With DFT-r2SCAN, we obtain for Ag2CoAl3 [P4/mmm, No. 123] a density of 6.767 g/cm³, a mean distance to the nearest neighbour of 2.626 Å, a lattice constant a of 2.937 Å, a lattice constant c of 10.12 Å and a mean distance from the Ag site to its 14 nearest neighbours of 2.926 Å.